Simulation summary

Formula  Space group  Theory  Compression modulus [GPa]
Hg₃Zn₃Te₂SSe₃  No. 157  PET-OMAD-S+D3(BJ) (machine-learned potential)  56